Calculated properties

r2SCAN meta-GGA predicts that a neutral vacancy on the Ca sublattice (V$_{Ca}$) in CaZnSn [P6$_3$mc] (under calcium-rich conditions) has a formation energy before relaxation of 2.40 eV.
r2SCAN+rVV10 gives a neutral single vacancy (V$_{Se}$) in trigonal selenium (under selenium-rich conditions) a formation energy before relaxation of 1.65 eV and a total magnetic moment change ΔM of 0.0 μB.